First-principles data

Compound & Symmetry & Method & Result \\
\hline
monoclinic palladium selenite & P2$_1$/m, No. 11 & r2SCAN+rVV10 & V$_{zz}$(Se) -36.1 ×10²¹ V/m²; quadrupole asymmetry parameter for selenium 0.20 \\
monoclinic Ni$_3$Pt$_2$ & P2$_1$/m, No. 11 & r2SCAN meta-GGA & Drude plasma frequency 5.46 eV; rms Fermi velocity ⟨v_F²⟩^(1/2) 4.43 ×10⁵ m/s; ρ$_0$ × λ 8.80 ×10⁻¹⁶ Ω m²; min. plasma freq. 4.68 eV; maximum Drude plasma frequency 6.56 eV; resistivity–mean free path product along the best axis 6.18 ×10⁻¹⁶ Ω m² \\
tetragonal YCoNiGe$_2$ & I$\bar{4}$m2, No. 119 & r2SCAN meta-GGA & magnitude of the Ge quadrupole coupling constant 36.8 MHz; position of the highest-frequency peak in the germanium NQR spectrum 6.13 MHz \\
CaPd4CuSn2 & R-3m & r2SCAN meta-GGA & E$_{form}$ -0.54 eV/atom \\
hexagonal CoZn$_3$ & P6$_3$/mmc, No. 194 & r2SCAN meta-GGA & intensity reflection coefficient at 450 nm 46 %; intensity reflection coefficient at 550 nm 56 %; intensity reflection coefficient at 633 nm 62 %; intensity reflection coefficient at 650 nm 63 % \\
tetragonal CaCuMg$_{30}$O$_{32}$ & P4/mmm, No. 123 & r2SCAN shifted to the HSE06 gap & long-wavelength limit of the optical refractive index n$_∞$ 1.65; ε$_∞$ 2.73; n at 589 nm 1.66; birefringence in the long-wavelength limit 0.009; birefringence at 589 nm 0.011; Abbe number V$_d$ 75 \\
tetragonal C$_8$H$_{24}$N$_4$P$_4$ & I4$_1$/a, No. 88 & r2SCAN+rVV10 & shortest C–H distance 1.09 Å; shortest P–N distance 1.59 Å \\
orthorhombic SrAg$_2$ZnGa & Imm2, No. 44 & r2SCAN meta-GGA & bulk resistivity times mean free path along the axis where the product is largest 23.5 ×10⁻¹⁶ Ω m² \\
orthorhombic Sr$_2$NiAs$_3$ & Fmmm, No. 69 & r2SCAN meta-GGA & average Bader charge of Sr 1.43 e; average Bader charge of Ni -0.29 e; average Bader charge of As -0.86 e \\
Y2MgCu2 & C2/c & r2SCAN meta-GGA & intensity reflection coefficient at 450 nm 47 %; intensity reflection coefficient at 550 nm 66 %; intensity reflection coefficient at 633 nm 71 %; intensity reflection coefficient at 650 nm 71 % \\
tetragonal Sr$_2$NiF$_6$ & P4$_2$/mnm, No. 136 & r2SCAN+U & mass per unit volume 3.96 g/cm³ \\
orthorhombic Ba$_4$PAt$_3$ & Cmmm, No. 65 & HSE06 hybrid DFT & calculated E$_{gap}$ with SO coupling 0.00 eV \\